DFT results

dissociative attachment process e + NiCl2(NH3) → Cl⁻ + NiCl(NH3) in the gas phase / ωB97M-V//ωB97X-D3(BJ) (remark: not checked against measurements) / thermochemical reaction threshold ΔE(0 K) -0.36 eV
amorphous oxide of Ga and Zn in the atomic ratio 1:2, O atom (of a hydroxyl; neighbours Zn at 1.89 Å (which has 4 O), Zn at 2.13 Å (6 O); H at 0.967 Å; 0.97 Å from the defect) at interstitial H (charge -1; as a hydroxyl; nearest metals Ga at 2.3 Å, Zn at 2.3 Å, Zn at 2.4 Å, Zn at 2.6 Å and Zn at 2.7 Å) / LAK ΔSCF on r2SCAN geometries (remark: a learned potential made the glass; metals trap two of the electrons, and in HSE06 such forms are almost never as stable as charge +1; includes a lasting rearrangement of the glass; without the cell's charged background, about 0.2 eV higher per unit of positive charge) / O 1s XPS binding energy shift vs. the mean over O atoms in the defect-free film 0.55 eV
clean Mo(110) compared with amorphous SiO2 with an OH density of 4.1 nm⁻², initial uptake of HfI4 with no inhibitor, precursor supplied at 10 Pa / transition-state theory on optB88-vdW//r2SCAN+rVV10 (no better than guessing on published processes) (remark: r2SCAN+rVV10 missed its lab check on sticking probabilities; first steps on ideal surfaces, not a film's selectivity; one patch of a glass that a learned potential made; the reference surface relaxed to a lower form; the slab has a lower form; this approach missed its lab check on selectivity; uptake on Mo(110) may be too high) / log10 uptake rate on Mo(110) minus log10 uptake rate on SiO2 at 150 °C 0.0 / log10 uptake rate on Mo(110) minus log10 uptake rate on SiO2 at 250 °C 0.0 / log10 uptake rate on Mo(110) minus log10 uptake rate on SiO2 at 350 °C 0.0
amorphous In-Ga-Zn-O (In:Ga:Zn = 4:2:3), Ga atom (with a share of the trapped electrons; neighbours O at 1.82, 1.84 and 1.90 Å; nearest metal In at 2.90 Å; 1.59 Å from the defect) at an O vacancy (charge 0; the missing O was bonded to 2 In and 1 Ga; nearest metals Ga at 1.6 Å, In at 1.8 Å, In at 1.9 Å, In at 3.1 Å and Ga at 3.3 Å) / r2SCAN ΔSCF (remark: not checked against measurements; a learned potential made the glass) / Ga 2p XPS binding energy shift vs. the mean over Ga atoms in the defect-free film -0.06 eV
β-Si3N4, aluminum–vacancy complex (Al_{Si}–V_{N}), charge-state-specific ground-state geometry / HSE06 hybrid DFT (remark: the supercell may bias an open shell's anisotropy; not checked against measurements) / ΔE^f (q = -1, EF = Ev, hydrostatic, ΔV/V0 = -1.5%) 37 meV / ΔE^f (q = -1, EF = Ev, hydrostatic, ΔV/V0 = +1.5%) -51 meV / strain-induced shift in formation energy under -2% in-plane biaxial strain on (001), q = -1, EF = E_VBM -11 meV / strain-induced shift in formation energy under +2% in-plane biaxial strain on (001), q = -1, EF = E_VBM -140 meV / change in defect formation energy at -1% strain under uniaxial stress along [100] for charge state -1, most favorable orientation, Fermi level at the VBM -55 meV / change in defect formation energy at +1% strain under uniaxial stress along [100] for charge state -1, most favorable orientation, Fermi level at the VBM -116 meV
wurtzite ZnO, tin–hydrogen complex (Sn_{Zn}–H_{i}), charge +1, Cs symmetry, local vibrational mode: the 3rd highest of 4, a bend or wag of H across its bond to O / HSE06 at r2SCAN's lattice / vibrational frequency in the harmonic approximation 845 cm⁻¹
gas-phase dissociative ionization e⁻ + n-C5H12 → CH3CH2CH2CH2CH2 + H⁺ + 2 e⁻, parent molecule: pentane / B2GP-PLYP-D3(BJ)//ωB97X-D3(BJ) (remark: this method's mean absolute error is over its lab check's limit) / thermochemical reaction threshold ΔE(0 K) 17.79 eV
Si-I, interstitial carbon diffusion, path: the lowest for long-range travel, charge 0 / r2SCAN meta-GGA (remark: this method missed its lab check) / minimum eigenvalue of ΔPij = Pij(saddle) − ⟨Pij(ground state)⟩, averaged over orientations, P being the elastic dipole tensor (positive for expansion) -12.7 eV / intermediate principal component of the activation elastic dipole, saddle point minus orientation-averaged ground state (positive if it expands the crystal) -0.2 eV / largest principal value of the saddle-point elastic dipole tensor relative to the orientationally averaged ground-state dipole tensor (positive for lattice expansion) 4.1 eV
gaseous Fe(CO)3(NCMe), name: (acetonitrile)tricarbonyliron / ωB97M-V//ωB97X-D3(BJ) / spin multiplicity of the lowest electronic state 3
wurtzite-structure Al0.75Sc0.25N with 8.33% of its cation sites occupied by Ga, (0001) film, +1% biaxial strain, Al32Sc12Ga4N48 SQS cell, homogeneous polarization switching via the h-BN-like structure / r2SCAN+rVV10 (remark: not checked against measurements) / ΔEsw (switching barrier) 240.8 meV per formula unit / energy difference between the reversed and initial states at fixed dopant positions 5.0 meV per formula unit
MgO(100), bare before modification, with each of 5.7 O per nm² replaced by 2 Br, reaction O(surface) + Br2(g) → 2 Br(surface) + 1/2 O2(g), 1.41 nm^2 surface supercell / rev-vdW-DF2//r2SCAN+rVV10 (remark: not checked against measurements; a rebuilt layer, which a real surface needn't reach) / mean ΔE_rxn from zero up to this coverage 0.85 eV
reaction 3/4 NiSi(s) + SiH3Cl(g) → 3/4 NiSi2(s) + 1/4 SiCl4(g) + 3/2 H2(g) / optB88-vdW//rev-vdW-DF2 (remark: not checked against measurements) / electronic reaction energy ΔEr -0.09 eV / ΔrG at 200 °C, pi = 1 bar for every gas -0.43 eV / ΔrG at 300 °C, pi = 1 bar for every gas -0.49 eV / ΔrG at 400 °C, pi = 1 bar for every gas -0.55 eV